First-principles data

Compound & Symmetry & Functional & Result \\
\hline
CuSiO3 & Pmma & HSE06 & largest absolute integrated magnetization in any Cu atomic sphere 0.77 μB \\
hexagonal ScHfAl intermetallic & P6$_3$/mmc, hexagonal & r2SCAN & reflectivity at 450 nm 42 %; reflectivity at 550 nm 44 %; reflectivity at 633 nm 46 %; reflectivity at 650 nm 48 % \\